Task: estimate the r2SCAN result for a (311)-oriented BaSrHfSnO₆ surface (space group F-43m, #216).
Answer: surface energy 1.6 J/m2

Q: What does r2SCAN+rVV10 give for the (112) surface of Li2ZnGeTe4 (space group I-4)?
A: The surface energy is 0.5 J/m2.

Q: What does r2SCAN give for the (111) facet of vanadium carbide V₅C₂ (space group C2/m, #12)?
A: The surface energy is 3.0 J/m2.

Task: estimate the r2SCAN result for the (11-1) surface of Mn8Ni9Al18Bi (space group C2/m).
Answer: surface energy 1.3 J/m2

Q: What does r2SCAN give for a (0001)-oriented intermetallic Li₃PdCu₃ surface (space group P6₃/m, #176)?
A: The surface energy is 1.0 J/m2.

Task: estimate the r2SCAN+U result for the (010) surface of gamma-CoV2O6 (space group P-1).
Answer: surface energy 0.5 J/m2

Task: estimate the r2SCAN+rVV10 result for the (10-14) facet of lead cadmium telluride PbCdTe₂ (space group R-3m, #166).
Answer: surface energy 0.3 J/m2

Q: What does r2SCAN give for the (001) surface of Cu15CdGa4 (space group P4/mmm)?
A: The surface energy is 1.2 J/m2.

Task: estimate the r2SCAN result for the (10-14) facet of silver tantalum tungsten oxide Ag₁₆Ta₁₅WO₄₈ (space group R-3, #148).
Answer: surface energy 1.2 J/m2

Q: What does r2SCAN+rVV10 give for the (11-20) surface of Ta3Te4 (space group P63/m)?
A: The surface energy is 0.8 J/m2.

Q: What does r2SCAN give for a (201)-oriented intermetallic Sc₂Cu₂In surface (space group P4/mbm, #127)?
A: The surface energy is 1.3 J/m2.

Task: estimate the r2SCAN+rVV10 result for a (210)-oriented RuTeSe surface (space group P2₁3, #198).
Answer: surface energy 1.5 J/m2

Task: estimate the r2SCAN result for the (01-12) surface of ErLu2Fe9 (space group R-3m).
Answer: surface energy 1.9 J/m2

Task: estimate the r2SCAN result for the (211) surface of Co (space group Im-3m).
Answer: surface energy 2.7 J/m2
Experimentally, Co (Fm-3m) has a mean surface energy of 1.95 J/m² (solid-vapour, near melting point).

Task: estimate the r2SCAN result for the (0001) facet of calcium lanthanum zirconium sulfide Ca₃La₂Zr₃S₁₂ (space group P-62m, #189).
Answer: surface energy 0.9 J/m2

Task: estimate the r2SCAN result for the (1-31) surface of Ti7Ta8RuC16 (space group P-1).
Answer: surface energy 1.7 J/m2

Q: What does r2SCAN+rVV10 give for a (10-10)-oriented intermetallic Y₃Pd₂Ag₃ surface (space group P-62m, #189)?
A: The surface energy is 1.4 J/m2.

Q: What does r2SCAN give for a (110)-oriented intermetallic PrHfPd₆ surface (space group P4/mmm, #123)?
A: The surface energy is 1.7 J/m2.

Task: estimate the r2SCAN result for the (201) surface of Ba4In2Te2S5 (space group P4/mbm).
Answer: surface energy 0.5 J/m2

Task: estimate the r2SCAN+rVV10 result for the (111) facet of cesium palladium bromide Cs₃PdBr₅ (space group P4/mbm, #127).
Answer: surface energy 0.2 J/m2

Task: estimate the r2SCAN+rVV10 result for a (023)-oriented ordered In₀.₁₂₅Al₀.₈₇₅N surface (space group Cm, #8).
Answer: surface energy 2.4 J/m2

Task: estimate the r2SCAN result for the (21-31) surface of omega-Zr (space group P6/mmm).
Answer: surface energy 1.9 J/m2
Experimentally, Zr (α (hcp), P63/mmc) has a mean surface energy of 1.9 J/m².

Q: What does r2SCAN give for the (101) surface of Au2AlBO4 (space group I-4) (remark: perhaps lowered by a distortion)?
A: The surface energy is 0.2 J/m2.

Task: estimate the r2SCAN result for the (1-10) facet of molybdenum osmium silicide Mo₁₁OsSi₂₄ (space group P1, #1).
Answer: surface energy 1.8 J/m2